rev-vdW-DF2 predicts that Si atom adsorbed on the Ir(100) surface has a net atoms-in-molecules (AIM) charge of the adsorbate of 0.86 e, a ΔWF on adsorption, 1.19 nm² per adsorbate of -0.16 eV and a highest-frequency harmonic mode of the adsorbate of 293 cm^-1.